Ga3AlN3P (P3m1) was studied in SevenNet-0 (machine-learned potential), where its shear modulus (Hill average) equals 45.81 GPa, its Young's modulus (Hill average) equals 120.7 GPa, its elastic constant C11 equals 155.3 GPa, its elastic constant C12 equals 66.22 GPa, its elastic constant C13 equals 85.24 GPa and its elastic constant C33 equals 232.3 GPa. InGa2Sb3 (Imm2) was studied in PBEsol, where its shear modulus (Hill average) equals 26.45 GPa, its Young's modulus (Hill average) equals 67.07 GPa, its Poisson's ratio (Hill average) equals 0.268, its Vickers hardness (empirical estimate) equals 3.994 GPa, its longitudinal speed of sound in a polycrystal equals 3.849 km/s and its transverse speed of sound in a polycrystal equals 2.168 km/s. RbAgH2Cl4 (I222) was studied in PBEsol, where its shear modulus (Hill average) equals 5.81 GPa, its Young's modulus (Hill average) equals 15.23 GPa, its Poisson's ratio (Hill average) equals 0.310, its longitudinal speed of sound in a polycrystal equals 2.656 km/s and its transverse speed of sound in a polycrystal equals 1.393 km/s. Mg4SnSiO8 (F-43m) was studied in PBEsol, where its shear modulus (Hill average) equals 80.17 GPa, its Young's modulus (Hill average) equals 205.7 GPa, its elastic constant C11 equals 241.2 GPa, its elastic constant C12 equals 115.9 GPa and its elastic constant C44 equals 94.54 GPa. Within MACE-MPA-0 (machine-learned potential), Sr2ScAuO6 (Fm-3m) is found to have a shear modulus (Hill average) of 70.29 GPa, a Young's modulus (Hill average) of 180.7 GPa, an elastic constant C11 of 270.1 GPa, an elastic constant C12 of 75.27 GPa, an elastic constant C44 of 56.37 GPa and a Poisson's ratio (Hill average) of 0.285. Within SevenNet-l3i5 (machine-learned potential), Li2InBiCl6 (R-3) is found to have a shear modulus (Hill average) of 6.55 GPa, a Young's modulus (Hill average) of 17.18 GPa, a Poisson's ratio (Hill average) of 0.312, a longitudinal speed of sound in a polycrystal of 2.792 km/s, a transverse speed of sound in a polycrystal of 1.458 km/s and an elastic Debye temperature of 156.9 K. Within PET-MAD-S 1.6 (machine-learned potential), InAl2NP2 (Imm2) is found to have a shear modulus (Hill average) of 52.89 GPa, a Young's modulus (Hill average) of 134.3 GPa, a Poisson's ratio (Hill average) of 0.270, a Vickers hardness (empirical estimate) of 7.986 GPa, a longitudinal speed of sound in a polycrystal of 6.729 km/s and a transverse speed of sound in a polycrystal of 3.778 km/s. Ga3In2P4Sb (Imm2) was studied in PBEsol, where its shear modulus (Hill average) equals 36.59 GPa, its Young's modulus (Hill average) equals 93.23 GPa, its Poisson's ratio (Hill average) equals 0.274, its Vickers hardness (empirical estimate) equals 5.525 GPa, its longitudinal speed of sound in a polycrystal equals 4.952 km/s and its transverse speed of sound in a polycrystal equals 2.763 km/s. HgIn2SeTe3 (P1) was studied in PET-OMat-S (machine-learned potential), where its shear modulus (Hill average) equals 11.97 GPa, its Young's modulus (Hill average) equals 30.27 GPa, its Poisson's ratio (Hill average) equals 0.264, its longitudinal speed of sound in a polycrystal equals 2.513 km/s, its transverse speed of sound in a polycrystal equals 1.423 km/s and its elastic Debye temperature equals 143.0 K. BeCd4S5 (I-4m2) was studied in PET-OMAD-S (machine-learned potential), where its shear modulus (Hill average) equals 21.60 GPa, its Young's modulus (Hill average) equals 58.34 GPa, its elastic constant C11 equals 96.02 GPa, its elastic constant C12 equals 36.79 GPa, its elastic constant C13 equals 57.62 GPa and its elastic constant C33 equals 92.01 GPa. InAlTe3 (Cc) was studied in PET-MAD-S 1.6 (machine-learned potential), where its shear modulus (Hill average) equals 14.91 GPa, its Young's modulus (Hill average) equals 36.46 GPa, its Poisson's ratio (Hill average) equals 0.222, its longitudinal speed of sound in a polycrystal equals 2.888 km/s, its transverse speed of sound in a polycrystal equals 1.726 km/s and its elastic Debye temperature equals 174.2 K. BaSr3Ca4Sn4 (Pm) was studied in PET-MAD-S 1.6 (machine-learned potential), where its shear modulus (Hill average) equals 18.51 GPa, its Young's modulus (Hill average) equals 46.15 GPa, its highest zone-centre vibration of the computed cell equals 185.8 cm⁻¹, its energy of mixing from BaCaSn and SrCaSn in the Pnma structure equals 2.573 meV/atom, its Poisson's ratio (Hill average) equals 0.246 and its longitudinal speed of sound in a polycrystal equals 3.708 km/s. Within PET-OMAD-S (machine-learned potential), BiNbO4 (bismuth niobate) (I41/amd) is found to have a shear modulus (Hill average) of 32.18 GPa, a Young's modulus (Hill average) of 88.46 GPa, an elastic constant C11 of 199.6 GPa, an elastic constant C12 of 53.43 GPa, an elastic constant C13 of 82.77 GPa and an elastic constant C33 of 229.0 GPa. Co4Ti3Mn (Im-3m) was studied in PET-OMat-S (machine-learned potential), where its shear modulus (Hill average) equals 74.29 GPa, its Young's modulus (Hill average) equals 191.4 GPa, its elastic constant C11 equals 236.8 GPa, its elastic constant C12 equals 107.2 GPa, its elastic constant C44 equals 81.39 GPa and its Poisson's ratio (Hill average) equals 0.288. Within PBEsol, BaCa3Si8 (R32) is found to have a shear modulus (Hill average) of 25.97 GPa, a Young's modulus (Hill average) of 68.65 GPa, a highest zone-centre vibration of the computed cell of 447.2 cm⁻¹, an energy of mixing from BaSi2 and CaSi2 in the P4332 structure of 6.966 meV/atom, a Poisson's ratio (Hill average) of 0.322 and a longitudinal speed of sound in a polycrystal of 5.703 km/s. Within PET-OMAD-S (machine-learned potential), B5N3P2 (Cm) is found to have a shear modulus (Hill average) of 67.62 GPa, a Young's modulus (Hill average) of 174.8 GPa, a Poisson's ratio (Hill average) of 0.293, a longitudinal speed of sound in a polycrystal of 9.341 km/s, a transverse speed of sound in a polycrystal of 5.056 km/s and an elastic Debye temperature of 781.8 K. Cs2AgCl (Cmcm) was studied in PET-MAD-S 1.6 (machine-learned potential), where its shear modulus (Hill average) equals 7.23 GPa, its Young's modulus (Hill average) equals 18.27 GPa, its Poisson's ratio (Hill average) equals 0.264, its longitudinal speed of sound in a polycrystal equals 2.405 km/s, its transverse speed of sound in a polycrystal equals 1.362 km/s and its elastic Debye temperature equals 128.1 K. Within MACE-MPA-0 (machine-learned potential), GaGePb (R-3m) is found to have a shear modulus (Hill average) of 7.76 GPa, a Young's modulus (Hill average) of 21.71 GPa, an elastic constant C11 of 37.30 GPa, an elastic constant C12 of 29.64 GPa, an elastic constant C13 of 35.11 GPa and an elastic constant C33 of 70.10 GPa. SrAl2Ge2O8 (P-3) was studied in PBEsol, where its shear modulus (Hill average) equals 34.92 GPa, its Young's modulus (Hill average) equals 92.56 GPa, its elastic constant C11 equals 153.5 GPa, its elastic constant C12 equals 77.00 GPa and its elastic constant C13 equals 53.81 GPa. Within PET-MAD-S 1.6 (machine-learned potential), SrAu2 (Fd-3m) is found to have a shear modulus (Hill average) of 13.53 GPa, a Young's modulus (Hill average) of 38.06 GPa, an elastic constant C11 of 82.99 GPa, an elastic constant C12 of 60.75 GPa, an elastic constant C44 of 15.42 GPa and a Poisson's ratio (Hill average) of 0.407. Ag3PdNi (P2/m) was studied in EAM (force field), where its shear modulus (Hill average) equals 39.22 GPa, its Young's modulus (Hill average) equals 106.8 GPa, its highest zone-centre vibration of the computed cell equals 217.1 cm⁻¹, its energy of mixing from Pd4Ni and Ag4Ni in the R-3m structure equals 46.53 meV/atom, its Poisson's ratio (Hill average) equals 0.361 and its longitudinal speed of sound in a polycrystal equals 4.151 km/s. Within Stillinger-Weber (force field), Hg3SSe2 (I-4m2) is found to have a shear modulus (Hill average) of 20.38 GPa, a Young's modulus (Hill average) of 54.59 GPa, an elastic constant C11 of 86.47 GPa, an elastic constant C12 of 37.09 GPa, an elastic constant C13 of 46.37 GPa and an elastic constant C33 of 76.79 GPa. Na2ScInI6 (R3) was studied in PET-OMat-S (machine-learned potential), where its shear modulus (Hill average) equals 5.01 GPa, its Young's modulus (Hill average) equals 13.28 GPa, its elastic constant C11 equals 18.99 GPa, its elastic constant C12 equals 9.55 GPa, its elastic constant C13 equals 9.69 GPa and its elastic constant C33 equals 19.08 GPa. Within PET-OMAD-S (machine-learned potential), InGaAl2Sb4 (P-4m2) is found to have a shear modulus (Hill average) of 25.07 GPa, a Young's modulus (Hill average) of 63.93 GPa, an elastic constant C11 of 87.26 GPa, an elastic constant C12 of 19.54 GPa, an elastic constant C13 of 36.09 GPa and an elastic constant C33 of 68.28 GPa.